Simulation summary

PBE gives Hf₄N₃ [R3m, #160] (remark: doubtful) a mean density of states in a window of roughly ±0.4 eV centred on EF of 0.423 states/eV per atom.
PBE+D3(BJ) predicts that a S-for-Te substitution (STe) (next to 3 Pd) in PdPtTe₂ [R3m, #160] (1 in every 14 substituted) has a mean density of states in a window of roughly ±0.4 eV centred on EF of 0.483 states/eV per atom.
PBEsol gives the neutral vacancy (VTa) in bcc Ta (supercell of 32 atoms) a mean density of states in a window of roughly ±0.4 eV centred on EF of 1.190 states/eV per atom.
PBEsol gives a neutral H interstitial in ThAu [Cmcm] (under +1.5% of biaxial strain in the (001) plane, 24-atom cell) a mean density of states in a window of roughly ±0.4 eV centred on EF of 0.947 states/eV per atom.
PBE gives a Se-for-P substitution (SeP) (4-fold site) in InBP₂ [R3m, #160] (1 in every 14 substituted) (remark: doubtful) a mean density of states in a window of roughly ±0.4 eV centred on EF of 0.166 states/eV per atom.
rev-vdW-DF2 predicts that a Zr-for-Ta substitution (ZrTa) (next to 7 Ge and 3 Si) in Ta₃Ge₅Si [C2, #5] (1 in every 9 substituted) has a mean density of states in a window of roughly ±0.4 eV centred on EF of 0.306 states/eV per atom.
LDA gives Ga2AsBi [R3m] a mean density of states in a window of roughly ±0.4 eV centred on EF of 0.126 states/eV per atom.
PW91 predicts that IrPt₂NiSi₄ [Pm, #6] has a mean density of states in a window of roughly ±0.4 eV centred on EF of 0.269 states/eV per atom.
PBEsol gives B substituting for C in MoSiC2 [P-4m2] (12.5% B) a mean density of states in a window of roughly ±0.4 eV centred on EF of 0.540 states/eV per atom.
PBEsol gives Ag substituting for Ni (site 1 of 2) in CoNi3Si8 [Cmmm] (1 in 6) a mean density of states in a window of roughly ±0.4 eV centred on EF of 0.266 states/eV per atom.
rev-vdW-DF2 predicts that a Mo-for-Nb substitution (MoNb) in Nb₂CP MAX phase (1 in every 16 substituted) has a mean density of states in a window of roughly ±0.4 eV centred on EF of 0.364 states/eV per atom.
PBE gives MgFeO₂ [R3̄m, #166] a mean density of states in a window of roughly ±0.4 eV centred on EF of 0.407 states/eV per atom, a spin polarization around the Fermi energy of -99.95 % and a largest local magnetic moment (spin contribution) of 3.560 μB.